With r²SCAN, we obtain for LiTcAs in P4/nmm (remark: the magnetic order is undecided) a max. atomic moment of 0.67 Bohr magnetons, a magnetic polarization J of 0.17 T, an absolute spin polarisation at the Fermi level of 21 % and an energy by which FM order is favored over the best competing order of -0.3 meV per magnetic atom.
Calculations on Zr2TiGeO8 in Cmm2 with r²SCAN yield a calculated bandgap of 2.63 eV.
Calculations on Ga2TeS2 in I4_1md, no. 109 with r²SCAN+rVV10 yield a volume of 25.4 Å³/atom.
Calculations on Rb3Lu2(AsO4)3 in C2 with r²SCAN yield a clamped-ion dielectric permittivity ε(∞) of 3.02, a frequency of the lowest Γ-point optical mode of 45 cm-1 and a highest Γ-point phonon frequency including LO–TO splitting of 927 cm-1.
With r²SCAN, we obtain for TiMoRu2As2 in R3m an enthalpy of formation of -0.50 eV atom⁻¹.
Calculations on SrAlHO2 in P4/mmm, no. 123 with r²SCAN yield a D_calc of 4.67 g cm⁻³ and a cohesive energy of 5.14 eV atom⁻¹.
Calculations on Ba3N in P6_3/mcm, no. 193 with r²SCAN+D3 yield a plasma frequency spread Δωp (max − min) of 0.90 eV.
Calculations on marcasite-type OsSb2 (temperature: 300, grain: 50) with Boltzmann equation in PET-MAD, on a structure that the potential relaxed and DFT didn't yield a relative coherence contribution to the lattice thermal conductivity at 300 K (BTE, machine-learned potential) of 0.0 %, a fraction of the scattering of heat-carrying phonons arising from four-phonon (4ph) processes at 300 K in a Boltzmann transport calculation with a machine learning interatomic potential (MLIP) of 8 %, a mean free path above which phonons carry half of the heat at 300 K (Boltzmann transport, machine-learned potential) of 69.7 nm and a direction-averaged κL for 50 nm grains at 300 K from the phonon BTE with an MLIP of 8.54 W m-1 K-1.
With r²SCAN, we obtain for Tl2AgCuS2 in P2_1/m, no. 11 a D_calc of 7.51 g cm⁻³, a formation energy with respect to competing phases of 59 meV per atom and a cohesive energy of 3.08 eV atom⁻¹.
Calculations on LiThCd2 in Fm-3m with GGA-PBEsol yield a volume of 23.6 Å³/atom.
Calculations on RaAc3Bi4 in Pm-3m, no. 221 with r²SCAN+rVV10 yield an enthalpy of formation of -1.11 eV atom⁻¹.
Calculations on ZrSe2S in P21/m (temperature: 300, bands: hse06, carriers: electrons, doping: 19) with derived from HSE06+D3 and from r²SCAN's bands fitted to HSE06's (with spin-orbit coupling) yield a calculated band gap with SOC of 1.09 eV.
With r²SCAN, we obtain for BaRhH3 in Pm-3m, no. 221 an enthalpy of formation of -0.52 eV atom⁻¹.
With r²SCAN+rVV10, we obtain for Nb2InC MAX phase an enthalpy of formation of -0.54 eV atom⁻¹.
Calculations on ScPd5Be2 in I4/mmm, no. 139 with GGA-PBEsol yield a logarithmic average phonon frequency ω_log of 21.7 meV and a λ × mean-squared phonon energy of 169 meV².
With r²SCAN, we obtain for Ac2ZnO4 in P4/nmm, no. 129 a formation energy with respect to competing phases of 22 meV per atom.
With HSE, we obtain for SiBCP in R3m a calculated bandgap of 1.61 eV.
With r²SCAN, we obtain for Lu3In2Ga7O18 in Cm, no. 8 a volume of 12.3 Å³/atom.
With rev-vdW-DF2, we obtain for ordered GeI0.5Cl3.5 in Pm, no. 6 a calculated bandgap of 2.46 eV.
Calculations on LaPt in Cmcm, no. 63 with r²SCAN yield a volume of 25.3 Å³/atom.
Calculations on AlI3 in R-3, no. 148 with a calculation of effective masses (r²SCAN on HSE06+D3's structure, without spin-orbit coupling) yield an average hole effective mass of 1.33 m₀, an electron effective mass for density of states calculations of 0.81 m₀, an effective electron mass mn* in the direction of lowest mass of 0.72 m₀, a m*e along the heaviest axis of 1.11 m₀, a CB to CB+1 separation ΔE at the CBM k-point of 1.47 eV and a hole density-of-states effective mass of 4.30 m₀.
Calculations on Au3ScCl6 in P312, no. 149 with r²SCAN+rVV10 yield an enthalpy of formation of -1.15 eV atom⁻¹.
Calculations on Li2CuTaO4 in C2/c, no. 15 with r²SCAN yield a D_calc of 6.34 g cm⁻³, a formation energy with respect to competing phases of 24 meV per atom and a cohesive energy of 5.62 eV atom⁻¹.
Calculations on OsSe2 in Pnnm with r²SCAN+rVV10 yield an enthalpy of formation of -0.27 eV atom⁻¹. As measured, OsSe2 (Pa-3) has a formation enthalpy of -28.7 kcal/mol (298 K).
With HSE, we obtain for GeCl4 in P-43m a calculated bandgap of 4.84 eV.
With GGA-PBE, we obtain for Zn3In2O6 in R3m, no. 160 an enthalpy of formation of -1.41 eV atom⁻¹.
Calculations on HgIr2S4 in Fd-3m, no. 227 with HSE yield a calculated bandgap of 1.87 eV.
Calculations on Hf2Ge2Te5Se in Cm (gap: G0W0, wavelength: 1064, thickness: 500) with G₀W₀@r²SCAN yield a calculated G₀W₀ quasiparticle gap to which the spectrum is aligned of 0.67 eV.
Calculations on GaGeS3 in R-3, no. 148 with r²SCAN+rVV10 yield a volume of 20.2 Å³/atom.
Calculations on GaMoO4 in C2/m, no. 12 with r²SCAN+rVV10 yield a volume of 10.3 Å³/atom.
Calculations on Y2Ag in I4/mmm, no. 139 with r²SCAN yield a max. atomic moment of 0.22 Bohr magnetons, a magnetic polarization J of 0.00 T, an absolute spin polarisation at the Fermi level of 0.0 % and an energy by which FM order is favored over the best competing order of -5 meV per magnetic atom.
With r²SCAN, we obtain for YMgAl in P-62m, no. 189 a solar-weighted absorptance of a planar surface of 38 %, a Q_LSP (−ε′/ε″) at 300 nm of 0.30, a R(300 nm) of 44 %, a luminous transmittance in daylight (10 nm film) of 20 %, a reflectance contrast between polarisations at 300 nm of 1 points and an Ep,mid/Ep,max of the three principal plasma energies of 0.62.